Compound & System & Theory & Remark & Result \\
\hline
gas-phase silylation Pt(MeCp)(CH3)3 + Si2H6 → Pt(MeCp)(SiH3)(CH3)2 + SiH3CH3 & - & PBE0-D3(BJ)//ωB97X-D3(BJ) & not checked against measurements & reaction enthalpy at 298 K -114.3 kJ/mol \\
initially bare amorphous HfO2, after adsorbing 10.0 HBr per nm² & 1.20 nm² cell & HSE06//r2SCAN+rVV10 & a rebuilt layer, which a real surface needn't reach; one patch of a glass that a learned potential made & highest occupied level of the slab's upper half (relative to vacuum) -7.84 eV; lowest unoccupied level of the slab's upper half (relative to vacuum) -3.43 eV \\